Simulation summary

We ran rev-vdW-DF2 on NO(a) → N(a) + O(a) on the (111) face of iridium precovered with oxygen at 9.7 atoms/nm² (periodic surface cell of 1.03 square nanometres) (remark: this method missed its lab check on clean surfaces' barriers; the layer rearranges into a higher form than its reference, and a lower one may exist; the barrier may be too high, as the path starts above the reactants' lowest state; the search may have missed a lower arrangement of the layer) and found that its intrinsic activation energy of the surface step, from the adsorbed reactant is 2.23 eV and its reverse barrier referenced to the products adsorbed separately is 1.32 eV.
We ran r²SCAN+rVV10//rev-vdW-DF2 on SiHF3* -> SiF3* + H* on RhSi(011) with the MnP structure, Si-terminated, in the b < a < c setting (remark: the same calculation in rev-vdW-DF2 missed its lab check; the saddle is mainly another motion than the bond's breaking; the top lies below the separated reactants or products) and found that its intrinsic activation energy of the surface step, from the adsorbed reactant is -0.01 eV and its transition-state energy relative to the gas-phase reactant is -0.32 eV.
When the reaction AlH3(N(CH3)3)* → AlH3* + N(CH3)3* on Al/Co-terminated CoAl(110) is calculated with RPBE//rev-vdW-DF2 (remark: it probably has a faster way to split), the intrinsic activation energy of the surface step, from the adsorbed reactant is 0.59 eV and the transition-state energy relative to the gas-phase reactant is -1.88 eV.
When the decomposition of surface-bound CH to surface-bound carbon and hydrogen atoms on cobalt/silicon-terminated CoSi(100) is calculated with r²SCAN+rVV10//rev-vdW-DF2 (remark: the same calculation in rev-vdW-DF2 missed its lab check; the slab's lower magnetic state isn't used), the intrinsic activation energy of the surface step, from the adsorbed reactant is 2.02 eV.
When CH3CC* dissociation to CH2CC* + H* at the (10-15) surface of ruthenium is calculated with rev-vdW-DF2 (remark: this method missed its lab check), the intrinsic activation energy of the surface step, from the adsorbed reactant is 0.39 eV.
When C2H2_ads → CHC_ads + H_ads on aluminum-terminated Al3Ta(110) is calculated with rev-vdW-DF2 (remark: this method missed its lab check), the intrinsic activation energy of the surface step, from the adsorbed reactant is 1.23 eV and the transition-state energy relative to the gas-phase reactant is -0.55 eV.
When the reaction N(CH3)3* → CH3N(CH2)CH3* + H* on Rh(111) is calculated with r²SCAN+rVV10//rev-vdW-DF2 (remark: the same calculation in rev-vdW-DF2 missed its lab check; the slab's lower magnetic state isn't used), the intrinsic activation energy of the surface step, from the adsorbed reactant is 0.68 eV and the transition-state energy relative to the gas-phase reactant is -0.91 eV.
We ran r²SCAN+rVV10//rev-vdW-DF2 on CH3C(O)CHC(CH2)O_ads → CH3C(O)CHC(CH)O_ads + H_ads on silicon-terminated CoSi2(111) (remark: the same calculation in rev-vdW-DF2 missed its lab check; the surface itself rearranges) and found that its intrinsic activation energy of the surface step, from the adsorbed reactant is 0.92 eV.
We ran r²SCAN+rVV10//rev-vdW-DF2 on the H-elimination step cyclo[CCCH(O)CHCHCH]* → cyclo[CCCCH(O)CHCH]* + H* on an Mo(321) slab (remark: the same calculation in rev-vdW-DF2 missed its lab check) and found that its intrinsic activation energy of the surface step, from the adsorbed reactant is 0.98 eV.
We ran optB88-vdW//rev-vdW-DF2 on the reaction Ni(tmeda)Cl2* → Ni(CH3N(CH3)CH2CHN(CH3)CH3)Cl2* + H* on Ni-terminated δ-Ni2Si(100) (axes b < a < c) (tmeda: tetramethylethylenediamine) (remark: the same calculation in rev-vdW-DF2 missed its lab check) and found that its intrinsic activation energy of the surface step, from the adsorbed reactant is 0.86 eV and its transition-state energy relative to the gas-phase reactant is -1.83 eV.
We ran optB88-vdW//rev-vdW-DF2 on the reaction MeCpH* → (MeCp)* + H* on Al/Sc-terminated Al3Sc(111) (MeCpH: 1-methylcyclopentadiene) (remark: the same calculation in rev-vdW-DF2 missed its lab check) and found that its intrinsic activation energy of the surface step, from the adsorbed reactant is 0.34 eV and its transition-state energy relative to the gas-phase reactant is -0.90 eV.
We ran optB88-vdW//rev-vdW-DF2 on the reaction Ta(HF)N* → TaN* + HF* on N-terminated ε-TaN(10-11) (remark: the same calculation in rev-vdW-DF2 missed its lab check; a reactant or product has no intact minimum) and found that its intrinsic activation energy of the surface step, from the adsorbed reactant is 0.32 eV.
We ran rev-vdW-DF2 on the decomposition of adsorbed cyclo[CH2CH2CH2CH2CH2CH2CH2CH] to adsorbed cyclo[CH2CH2CH2CH2CH2CH2CHCH] and adsorbed H on Si-terminated IrSi(011) (cell axes b < a < c) (remark: this method missed its lab check) and found that its intrinsic activation energy of the surface step, from the adsorbed reactant is 0.96 eV.
We ran optB88-vdW//rev-vdW-DF2 on SiH3CH2CHCH2_ad → SiH2CH2CHCH2_ad + H_ad on PtSi (011) (Si-terminated, axes b < a < c) (remark: the same calculation in rev-vdW-DF2 missed its lab check; the saddle has no imaginary mode on a rigid slab; the barrier may be too low, as DFT didn't follow the whole path) and found that its intrinsic activation energy of the surface step, from the adsorbed reactant is 0.46 eV and its transition-state energy relative to the gas-phase reactant is -1.26 eV.
We ran RPBE//rev-vdW-DF2 on SiH3SiH2SiH2* → SiH2SiH2* + SiH3* on Si-terminated tetragonal MoSi2(112) and found that its intrinsic activation energy of the surface step, from the adsorbed reactant is 0.93 eV.
When the decomposition step of surface-bound cyclic CH2CH2CHCHCH2CHCHCH to cyclic CCH2CH2CHCHCHCH2CH plus adsorbed H on Al/Ir-terminated IrAl(110) is calculated with rev-vdW-DF2 (remark: this method missed its lab check), the intrinsic activation energy of the surface step, from the adsorbed reactant is 0.43 eV.
We ran r²SCAN+rVV10//rev-vdW-DF2 on the bond scission of adsorbed SiH2CH3 that gives CH3* and SiH2* on the Si-terminated (111) surface of NiSi2 (remark: the same calculation in rev-vdW-DF2 missed its lab check) and found that its intrinsic activation energy of the surface step, from the adsorbed reactant is 1.38 eV.
When the reaction Mo((CH3)3CN)2(HN(CH3)2)N* → Mo((CH3)3CN)2N* + HN(CH3)2* on Mo/N-terminated β-Mo2N(001) is calculated with r²SCAN+rVV10//rev-vdW-DF2 (remark: the same calculation in rev-vdW-DF2 missed its lab check; the program warned about an electronic state), the intrinsic activation energy of the surface step, from the adsorbed reactant is 0.23 eV.
When the reaction Al(N(CH3)2)F* → Al(N(CH3)2)* + F* on Al/Rh-terminated RhAl(110) is calculated with r²SCAN+rVV10//rev-vdW-DF2 (remark: the same calculation in rev-vdW-DF2 missed its lab check), the intrinsic activation energy of the surface step, from the adsorbed reactant is 1.23 eV.
We ran r²SCAN+rVV10//rev-vdW-DF2 on SiFI_ads → SiI_ads + F_ads on silicon-terminated Mo3Si(110) (remark: the same calculation in rev-vdW-DF2 missed its lab check; a lower path, on which other bonds change too, may exist; the barrier may be too low, as DFT didn't follow the whole path) and found that its intrinsic activation energy of the surface step, from the adsorbed reactant is 1.11 eV.
We ran rev-vdW-DF2 on CHNH2* → CNH2* + H* on Al/Ni-terminated NiAl(110) (remark: this method missed its lab check) and found that its intrinsic activation energy of the surface step, from the adsorbed reactant is 0.91 eV.
We ran RPBE//rev-vdW-DF2 on BC* → B* + C* on NbSi2(10-12) (Si-terminated) (remark: the saddle has no imaginary mode on a rigid slab; the surface itself rearranges; the barrier may be too low, as DFT didn't follow the whole path) and found that its intrinsic activation energy of the surface step, from the adsorbed reactant is 1.39 eV.
When the surface reaction Al(CH3)3I(a) → Al(CH3)2I(a) + CH3(a) over Al-terminated TiAl(110) (γ phase) is calculated with optB88-vdW//rev-vdW-DF2 (remark: the same calculation in rev-vdW-DF2 missed its lab check; only an estimate, as no saddle converged; a reactant or product has no intact minimum; further bonds break past the saddle), the intrinsic activation energy of the surface step, from the adsorbed reactant is 0.40 eV.
We ran rev-vdW-DF2 on the surface reaction CH2NCH(a) → CH2(a) + HCN(a) on NiSi(010) terminated by both Ni and Si atoms (cell with b < a < c) (remark: this method missed its lab check) and found that its intrinsic activation energy of the surface step, from the adsorbed reactant is 1.29 eV.